First-principles data

At the r2SCAN+DMFT at 600 K with no U on the anions, paramagnetic level, VReO4 (space group Cmmm) (double counting: following, bands: r2scan, kelvin: 600, wavelength: 633) shows a lowest plasmon energy ħω_p from DMFT (highest-conductivity or averaged polarization) of 2.56 eV.